First-principles data

r2SCAN meta-GGA run on Mn2Ga2S5 (P-3m1) finished: V/N = 20.3 Å^3/atom
r2SCAN, of the electrons alone, at long wavelengths run on Tl2Hg3Se4 (C2/c) finished: double refraction = 0.267, refractive index (RI) = 3.160
r2SCAN+D4 run on ThTe2Br2 (P-1) finished: energy above the convex hull of competing phases = 19 meV atom⁻¹
GGA-PBEsol run on Ta2N (P-31m) finished: D_calc = 15.89 g cm⁻³, density of states at the Fermi energy = 0.32 per eV per atom; vs measured: Ta2N (hexagonal, P63/mmc): density = 15.86 g/cm³ (theoretical density)
GGA-PBEsol run on HfTa15O35 (Amm2) finished: V/N = 12.8 Å^3/atom
a learned potential, quasi-harmonic to first order, on a structure that the potential relaxed and DFT didn't run on Ni3MnO4 (Cmmm) finished: αc (300 K, MLIP) = 10.2 ppm/°C
r2SCAN, from the optical spectrum run on TiWP2 (Imm2) finished: conduction-electron plasma energy = 1.56 eV
r2SCAN+D4 run on LaO(IO3) (Pca21) (remark: without LO-TO splitting) finished: highest optical phonon frequency at Γ = 807 cm-1